HSE06 gives Be on Ga's site in wurtzite GaN (P63mc) (charge 0, spin 1/2, about C3v symmetry, nucleus: Be with 3 N at 1.71 Å, part of the defect, 2.65 Å from the atom with the most spin) a ⁹Be Fermi contact parameter of 1.40 MHz, a ⁹Be anisotropic hyperfine parameter b (A∥ = a + 2b) of -0.57 MHz, a beryllium-9 nuclear quadrupole coupling constant (NQCC) of 2.09 MHz, an asymmetry parameter η of 0.00, a net spin within the atom's Voronoi cell of 0.006 electrons and an integrated s spin density inside the atomic PAW sphere of -0.001 electrons.